First-principles data

DFT-r2SCAN predicts that Ra3Cu2H8 (space group R-3m) has a splitting of the top two valence bands of 0.44 eV.
DFT-r2SCAN predicts that rhombohedral Cs<sub>2</sub>SrCu<sub>2</sub>H<sub>6</sub> (space group R-3m) has a splitting of the top two valence bands of 0.00 eV.